First-principles data

a-InGaZnO (In:Ga:Zn = 1:4:1), O atom (bonded to 1 In and 2 Ga; to 1 In and 3 Ga without the defect; 2.90 Å from the defect) at an O vacancy holding two H (charge 0; as two H on metals; the missing O was bonded to 1 In, 1 Ga and 1 Zn; nearest metals Ga at 1.7 Å, Zn at 2.1 Å, In at 2.3 Å, Ga at 3.3 Å and Ga at 3.7 Å) by LAK on r²SCAN geometries (remark: such values missed their lab check; a learned potential made the glass) → ¹⁷O C_Q 2.92 MHz
amorphous Ga-Zn oxide (Ga:Zn = 5:1), O atom (bonded to 2 Ga and 2 Zn; 2.80 Å from the defect) at interstitial H (charge -1; as H on metal; nearest metals Ga at 1.6 Å, Zn at 2.2 Å, Zn at 2.8 Å, Ga at 2.9 Å and Ga at 3.0 Å) by HSE06 on r²SCAN geometries (remark: such values missed their lab check; a learned potential made the glass; usually not the lowest form at this charge; the sign means little, as η is near 1) → ¹⁷O C_Q 3.19 MHz
In2O3 (amorphous), O atom (bonded to 4 In; 2.46 Å from the defect) at an O vacancy holding two H (charge 0; as two H on metals; the missing O was bonded to 4 In; nearest metals In at 2.1 Å, In at 2.2 Å, In at 2.4 Å, In at 2.9 Å and In at 3.9 Å) by r2SCAN (remark: such values missed their lab check; a learned potential made the glass) → ¹⁷O C_Q 1.85 MHz, asymmetry parameter η of the electric field gradient tensor 0.61
a-InGaZnO (In:Ga:Zn = 3:1:1), O atom (bonded to 1 In and 2 Zn; 3.55 Å from the defect) at interstitial H (charge -1; as a hydroxyl; nearest metals Zn at 2.4 Å, Zn at 2.7 Å, In at 2.7 Å, In at 2.9 Å and In at 2.9 Å) by r2SCAN (remark: such values missed their lab check; a learned potential made the glass; metals trap two of the electrons, and in HSE06 such forms are almost never as stable as charge +1; includes a lasting rearrangement of the glass) → ¹⁷O C_Q 4.48 MHz, asymmetry parameter η of the electric field gradient tensor 0.76
amorphous oxide of In and Ga in the atomic ratio 3:1, O atom (bonded to 3 In and 1 Ga at 1.88 to 2.35 Å), sample 7, generated by quenching, no defect introduced by HSE06 on r²SCAN geometries (remark: such values missed their lab check; a learned potential made the glass) → ¹⁷O C_Q 3.70 MHz
a-InGaZnO (In:Ga:Zn = 2:3:1), O atom (bonded to 2 Ga at 1.77 to 1.82 Å), sample 7, generated by quenching, no defect introduced by r2SCAN (remark: such values missed their lab check; a learned potential made the glass) → ¹⁷O C_Q 5.36 MHz, asymmetry parameter η of the electric field gradient tensor 0.38
amorphous oxide of Ga and Zn in the atomic ratio 1:1, O atom (bonded to 4 Zn at 1.89 to 2.03 Å), sample 3, generated by quenching, no defect introduced by r2SCAN (remark: such values missed their lab check; a learned potential made the glass) → ¹⁷O C_Q -1.40 MHz, asymmetry parameter η of the electric field gradient tensor 0.43
amorphous In-Zn oxide (In:Zn = 1:5), O atom (bonded to 1 In and 3 Zn; 2.92 Å from the defect) at an O vacancy holding two H (charge 0; as two H on metals; the missing O was bonded to 2 In and 2 Zn; nearest metals Zn at 1.9 Å, In at 2.2 Å, In at 2.5 Å, Zn at 2.7 Å and Zn at 3.6 Å) by r2SCAN (remark: such values missed their lab check; a learned potential made the glass) → ¹⁷O C_Q 1.97 MHz, asymmetry parameter η of the electric field gradient tensor 0.61
amorphous oxide of Ga and Zn in the atomic ratio 1:2, O atom (bonded to 1 Ga and 2 Zn; to 1 Ga and 3 Zn without the defect; 3.93 Å from the defect) at interstitial H (charge -1; as a hydroxyl; nearest metals Ga at 2.4 Å, Ga at 2.5 Å, Zn at 2.8 Å, Ga at 2.8 Å and Zn at 3.3 Å) by LAK on r²SCAN geometries (remark: such values missed their lab check; a learned potential made the glass; it may ionize in a larger cell; metals trap two of the electrons, and in HSE06 such forms are almost never as stable as charge +1; includes a lasting rearrangement of the glass) → ¹⁷O C_Q 4.17 MHz
a-InGaZnO (In:Ga:Zn = 1:3:6), O atom (bonded to 2 Ga and 2 Zn; 2.69 Å from the defect) at an O vacancy holding one H (charge -1; as H on metal; the missing O was bonded to 1 In, 1 Ga and 2 Zn; nearest metals Zn at 1.5 Å, Ga at 1.7 Å, Zn at 2.0 Å, In at 2.6 Å and Ga at 3.5 Å) by LAK on r²SCAN geometries (remark: such values missed their lab check; a learned potential made the glass; metals trap two of the electrons, and in HSE06 such forms are almost never as stable as charge +1; the sign means little, as η is near 1) → ¹⁷O C_Q 2.46 MHz
InGaZnO4 (amorphous, low density, 5.24 g/cm³), O atom (bonded to 1 In, 1 Ga and 1 Zn; to 1 In, 1 Ga and 2 Zn without the defect; 2.93 Å from the defect) at an O vacancy with one H 2.8 Å away (charge -1; as H on metal; the missing O was bonded to 2 Ga and 2 Zn; the metals nearest to the vacant site are Ga at 1.5 Å, Ga at 1.6 Å, Zn at 2.5 Å, Zn at 2.8 Å and Ga at 3.6 Å) by HSE06 on r²SCAN geometries (remark: such values missed their lab check; a learned potential made the glass; metals trap two of the electrons, and in HSE06 such forms are almost never as stable as charge +1) → ¹⁷O C_Q 4.54 MHz
a-InGaZnO (In:Ga:Zn = 2:1:3), O atom (bonded to 3 In and 1 Zn; to 3 In without the defect; 2.98 Å from the defect) at an O vacancy (charge +2; the missing O was bonded to 3 In and 1 Zn; nearest metals Zn at 2.1 Å, In at 2.2 Å, In at 2.4 Å, In at 2.6 Å and In at 3.5 Å) by LAK on r²SCAN geometries (remark: such values missed their lab check; a learned potential made the glass; includes a lasting rearrangement of the glass) → ¹⁷O C_Q 5.99 MHz
amorphous oxide of In and Ga in the atomic ratio 1:5, O atom (bonded to 3 Ga at 1.86 to 1.97 Å), sample 8, generated by quenching, no defect introduced by r2SCAN (remark: such values missed their lab check; a learned potential made the glass) → ¹⁷O C_Q 5.52 MHz, asymmetry parameter η of the electric field gradient tensor 0.24
amorphous In-Ga oxide (In:Ga = 1:2), O atom (bonded to 1 In and 2 Ga; 2.92 Å from the defect) at an O vacancy holding one H (charge +1; as H on metal; the missing O was bonded to 2 Ga; nearest metals Ga at 1.8 Å, Ga at 2.0 Å, Ga at 2.7 Å, In at 3.3 Å and In at 3.6 Å) by HSE06 on r²SCAN geometries (remark: such values missed their lab check; a learned potential made the glass) → ¹⁷O C_Q 4.90 MHz
a-InGaZnO (In:Ga:Zn = 4:1:1), O atom (bonded to 3 In and 1 Zn; 2.89 Å from the defect) at an O vacancy holding two H (charge 0; as two H on metals; the missing O was bonded to 3 In; nearest metals In at 2.1 Å, In at 2.2 Å, In at 2.2 Å, In at 3.0 Å and In at 3.4 Å) by LAK on r²SCAN geometries (remark: such values missed their lab check; a learned potential made the glass) → ¹⁷O C_Q -2.73 MHz
a-InGaZnO (In:Ga:Zn = 10:1:1), O atom (bonded to 3 In and 1 Zn; 3.49 Å from the defect) at an O vacancy holding two H (charge +2; as one H on metal and a hydroxyl; the missing O was bonded to 3 In and 1 Ga; nearest metals Ga at 1.8 Å, In at 2.2 Å, In at 2.5 Å, In at 2.8 Å and In at 3.6 Å) by HSE06 on r²SCAN geometries (remark: such values missed their lab check; a learned potential made the glass; includes a lasting rearrangement of the glass) → ¹⁷O C_Q 3.48 MHz
a-InGaZnO (In:Ga:Zn = 1:3:2), O atom (bonded to 2 Ga and 1 Zn; 2.75 Å from the defect) at an O vacancy holding one H (charge -1; as H on metal; the missing O was bonded to 2 Ga and 1 Zn; nearest metals Ga at 1.5 Å, Ga at 1.7 Å, Zn at 2.3 Å, Ga at 3.2 Å and Ga at 3.3 Å) by HSE06 on r²SCAN geometries (remark: such values missed their lab check; a learned potential made the glass; metals trap two of the electrons, and in HSE06 such forms are almost never as stable as charge +1) → ¹⁷O C_Q -4.46 MHz
amorphous oxide of In and Ga in the atomic ratio 2:1, O atom (bonded to 3 In and 1 Ga at 1.96 to 2.19 Å), sample 4, generated by quenching, no defect introduced by HSE06 on r²SCAN geometries (remark: such values missed their lab check; a learned potential made the glass) → ¹⁷O C_Q 1.86 MHz
amorphous In-Ga-Zn oxide (In:Ga:Zn = 1:2:1), O atom (bonded to 1 In and 2 Ga; 2.97 Å from the defect) at an O vacancy (charge 0; the missing O was bonded to 1 In, 1 Ga and 1 Zn; nearest metals Ga at 1.7 Å, Zn at 1.7 Å, In at 2.9 Å, Ga at 3.1 Å and Ga at 3.2 Å) by r2SCAN (remark: such values missed their lab check; a learned potential made the glass; includes a lasting rearrangement of the glass) → ¹⁷O C_Q 6.02 MHz, asymmetry parameter η of the electric field gradient tensor 0.09
Ga2O3 (amorphous), O atom (bonded to 3 Ga; 2.61 Å from the defect) at an O vacancy holding two H (charge +2; as one H on metal and a hydroxyl; the missing O was bonded to 3 Ga; nearest metals Ga at 1.7 Å, Ga at 2.1 Å, Ga at 2.9 Å, Ga at 3.3 Å and Ga at 3.4 Å) by HSE06 on r²SCAN geometries (remark: such values missed their lab check; a learned potential made the glass) → ¹⁷O C_Q 5.83 MHz
amorphous oxide of In and Zn in the atomic ratio 1:1, O atom (bonded to 3 In and 1 Zn; 2.93 Å from the defect) at an O vacancy with one H 2.3 Å away (charge -1; as H on metal; the missing O was bonded to 1 In and 3 Zn; the metals nearest to the vacant site are In at 1.5 Å, Zn at 1.7 Å, Zn at 1.9 Å, Zn at 2.4 Å and Zn at 3.4 Å) by r2SCAN (remark: such values missed their lab check; a learned potential made the glass; it may ionize in a larger cell; metals trap two of the electrons, and in HSE06 such forms are almost never as stable as charge +1) → ¹⁷O C_Q 2.96 MHz, asymmetry parameter η of the electric field gradient tensor 0.42
amorphous oxide of In and Zn in the atomic ratio 2:1, O atom (bonded to 4 In; 2.84 Å from the defect) at an O vacancy (charge +2; the missing O was bonded to 3 In and 1 Zn; nearest metals In at 2.3 Å, In at 2.5 Å, In at 2.6 Å, In at 2.8 Å and Zn at 2.9 Å) by r2SCAN (remark: such values missed their lab check; a learned potential made the glass; includes a lasting rearrangement of the glass) → ¹⁷O C_Q -2.10 MHz, asymmetry parameter η of the electric field gradient tensor 0.75
a-InGaZnO (In:Ga:Zn = 1:1:4), O atom (bonded to 1 In, 1 Ga and 1 Zn; to 1 In, 1 Ga and 2 Zn without the defect; 1.84 Å from the defect) at interstitial H (charge +1; as a hydroxyl; nearest metals Zn at 2.4 Å, Ga at 2.4 Å, Zn at 2.6 Å, In at 2.7 Å and Ga at 3.3 Å) by HSE06 on r²SCAN geometries (remark: such values missed their lab check; a learned potential made the glass; includes a lasting rearrangement of the glass) → ¹⁷O C_Q 2.55 MHz
amorphous oxide of Ga and Zn in the atomic ratio 2:1, O atom (bonded to 2 Ga and 1 Zn; 2.65 Å from the defect) at an O vacancy (charge +2; the missing O was bonded to 2 Ga and 2 Zn; nearest metals Ga at 2.2 Å, Zn at 2.4 Å, Ga at 2.4 Å, Zn at 2.7 Å and Zn at 2.8 Å) by r2SCAN (remark: such values missed their lab check; a learned potential made the glass) → ¹⁷O C_Q 6.25 MHz, asymmetry parameter η of the electric field gradient tensor 0.71